Computed values

| compound | symmetry | case | method | remark | result |
|---|---|---|---|---|---|
| AgMnSe2 | R3m | - | PBEsol | not the ground state | ΔEf -0.22 eV per atom |
| WAlO4 | C2/m | Ge substitutional on Al (Ge(Al)), 1 in 6 | PBEsol | - | maximum atom-resolved spin moment 0.158 Bohr magnetons |
| Ga2Al2NP3 | Cm | (010) surface, 5.5 Å film | TASK | - | computed Eg^dir 1.297 eV |
| TiNb3S8 | P-3m1 | - | GFN1-xTB (tight binding) | doubtful: it relaxed to a cell whose proportions differ from the given one's by over 8% | incompressibility 62 GPa |
| (010)-oriented SrSb2 surface | P2_1/m | 10.8 Å film | HSE06 | - | mean density of states in a window of roughly ±0.2 eV centred on EF 0.538 states/eV per atom |
| (110)-oriented Fr2NbBr6 surface | Fm-3m | 11.4 Å film | PBEsol | - | E_vac − EF 4.25 eV |
| InHS | P-1 | neutral vacancy on the H sublattice (V(H)), 24-atom cell | rVV10 | doubtful | maximum atom-resolved spin moment 0.889 Bohr magnetons |
| (001)-oriented Mg2PdSn2 surface | I4_1/amd | 14.7 Å film | r2SCAN | - | mean density of states in a window of roughly ±0.2 eV centred on EF 0.377 states/eV per atom |
| Al2Te5 | C2/m | two-dimensional crystal, 2 layers | vdW-DF3-opt1 | - | electron affinity χ 3.88 eV |
| Mg2SiGeO6 | Cm | - | r2SCAN | - | ΔEf -2.49 eV per atom |
| Fe2Pt9Ag | P4/mmm | neutral vacancy on the Pt sublattice (V(Pt)) (site 1 of 4), 48-atom cell | PBEsol | - | average outward displacement of the defect's nearest neighbors -0.040 angstrom; largest atomic shift in the host crystal 0.148 angstrom |
| Ta3TiPt2Al6 | P3m1 | - | r2SCAN | - | volume per atom 15.4 Å3/atom |